Simulation summary

| Compound | Space group | Case | Functional | Remark | Result |
|---|---|---|---|---|---|
| β-Si3N4 | - | (Si_N + H_i) complex, charge -1, spin 1/2, on the N site with 3 Si at a mean 1.74 Å, about C1 symmetry, nucleus: H with 1 Si at 1.57 Å, part of the defect, 1.57 Å from the atom with the most spin | DD-PBE0 on HSE06 geometries | this charge is never the stable one | isotropic ¹H HFCC a_iso 346 MHz; ¹H anisotropic hyperfine constant b (A∥ = a + 2b) 1.09 MHz; Voronoi spin population of the atom 0.207 electrons |
| amorphous indium gallium oxide with an atomic In:Ga ratio of 1:2 | - | O atom (bonded to 3 Ga at 1.86 to 1.96 Å), defect-free, quenched sample 1 | LAK on r2SCAN geometries | such values missed their lab check; a learned potential made the glass | C_Q (e²qQ/h) of ¹⁷O 4.61 MHz |
| gas-phase dissociation Ru(allyl)Br(CO)3 → Ru(allyl)(CO)3 + Br | - | - | ωB97M-V//ωB97X-D3(BJ) | not checked against measurements | BDE at 0 K 2.96 eV |
| Hf0.5Zr0.5O2:Be (Pca2₁, 3.12% cation-site substitution, 1.56% of O sites vacant for charge balance) | - | stress-free, one quasi-random Zr16Hf15BeO63 cell, lowest unconstrained path found for polarization reversal in 32 formula units | HSE06 on r2SCAN+rVV10 geometries | - | calculated VBM–CBM gap (at the transition state) 5.52 eV |
| HfO2 | Pca21 | interstitial O, charge +1, spin 1/2, about C1 symmetry, nucleus: O with 3 Hf at 2.04 to 2.17 Å, 2.43 Å from the atom with the most spin | r2SCAN on HSE06 geometries | this charge is never the stable one; the electron may be partly the host's own; in a test radical the isotropic part was over 25% off the all-electron value | isotropic ¹⁷O hyperfine constant A_iso -9.19 MHz; ¹⁷O anisotropic HFCC A_aniso (A∥ = A_iso + 2A_aniso) -11.5 MHz |
| near-interface N dangling bond with three Ga back bonds for SiO2 on polar-oriented GaN | - | 0.9 Å into the GaN from interface 2, the N face, (000-1), of GaN against SiO2, total charge 0, reaction: N• + H2 → N-H + H | r2SCAN | one path at one site in one model; a higher saddle may be missing; not checked against measurements | energy barrier from the initial state to the transition state 1.11 eV; reverse barrier 1.46 eV |
| one Ni atom on suspended single-layer 1H-WSe2 with a vacancy cluster of one W plus three nearest-neighbour Se atoms, cut from the top face | - | - | RPBE on r2SCAN+rVV10 geometries | the same calculation in r2SCAN+rVV10 missed its lab check | E_b at the lowest-energy site, relative to the free atom (positive = bound) 4.42 eV; energy change from an adatom on the pristine sheet to the most stable site -2.41 eV |
| In0.5Al0.5As grown pseudomorphically on In0.5Ga0.5As(001) | - | mean line of the regular As atoms inside the In0.5Ga0.5As in a stack | HSE06 ΔSCF | one small model of the interface; the alloy is an ordered stand-in | As 3d XPS chemical shift relative to the free AsH3 molecule (solid referred to the valence band edge of In0.5Ga0.5As, molecule to the vacuum level) -8.49 eV |
| Ru(0001)-(1×1)-H with H in all fcc hollows | - | surface Ru atom (bonded to 2 H and 9 Ru, and to Br of the adsorbate; level with the adsorbate-free surface's top heavy atom; one of 3 alike) beside reacted Br2 (split into 2 × Br (on Ru)), coverage 0.99 per nm² | PBEsol ΔSCF on r2SCAN+rVV10 geometries | other products may be lower | Ru 3d5/2 XPS peak position on a Fermi-referenced binding-energy scale calibrated with one measured line 279.85 eV; Ru 3d5/2 core-level shift with respect to the substrate line -0.14 eV |
| dissociation of an isolated HSO2 molecule into SO2 and H⁻ upon capture of a free electron | - | - | ωB97M-V//ωB97X-D3(BJ) | not checked against measurements | 0 K thermochemical threshold energy -0.05 eV |
| Sn on Zn's site with added H near the interface of amorphous Al2O3 on amorphous InGaZn4O7 | - | 0.3 Å into the amorphous InGaZn4O7 from interface 1 | r2SCAN | one site in one model; not checked against measurements | E_b (positive if bound) vs. interstitial H 6.9 Å into amorphous InGaZn4O7, E_F at the conduction band minimum of amorphous InGaZn4O7 -0.14 eV |
| adsorbed cyclo[CH2CH2CH2CHCHCH] on the Si-terminated tetragonal MoSi2(112) surface | - | - | rev-vdW-DF2 | - | total net Bader charge summed over the adsorbate atoms -1.63 e; adsorption-induced work function shift Δφ for a surface area of 1.24 nm² per adsorbate -0.42 eV; maximum harmonic vibrational wavenumber of the adsorbate 2961 1/cm |